First-principles data

formula, symmetry, case, theory, remark, result
ordered Mg₀.₅Zn₀.₅SiP₂, No. 82, -, r²SCAN, without LO-TO splitting, top optical phonon 481 cm⁻¹
Nb₃Ru intermetallic, No. 225, -, OFR2, -, volume 16.4 Å³ per atom
IrAg₇ intermetallic, No. 225, -, HSE06, -, energy of formation 0.20 eV per atom
Sn₂TiS₃Se₃, No. 156, -, r2SCAN+D3(BJ), -, calculated smallest direct gap 0.550 eV
Li4BaN2, I41/amd, -, vdW-DF2, -, mean electron mass 0.32 electron masses
strontium aluminum tantalate, No. 225, in the Ba₂AlTaO₆ lattice, HSE06, -, calculated band gap 5.11 eV
Ti₂Au₃Ag intermetallic, No. 99, -, PBEsol, -, energy of formation -0.38 eV per atom
Zr₅Zn intermetallic, No. 189, +0.75% [11̄00]/[112̄0] shear strain, r²SCAN, -, lowest optical phonon at the zone centre (negative if imaginary) 70.66 cm⁻¹